DFT results

Compound, Space group, Case, Theory, Result
Co3PdSi8, Cmmm, cell parameters taken from Co3NiSi8, PBEsol, N(E) within ~0.4 eV of EF 0.252 states/eV per atom
Ni9Pt2Mn, P4/mmm, -, LDA, N(E) within ~0.4 eV of EF 1.437 states/eV per atom; degree of spin polarisation around EF -37.26 %; maximum atom-resolved spin moment 3.267 μ_B
Ti2GeSi3, P2/c, -, PBE, N(E) within ~0.4 eV of EF 0.368 states/eV per atom
lithium nitridoferrate(III), Ibam, shear strain of +3.6% between the [001] and [100] directions, rSCAN, N(E) within ~0.4 eV of EF 0.388 states/eV per atom; degree of spin polarisation around EF 44.94 %; maximum atom-resolved spin moment 1.979 μ_B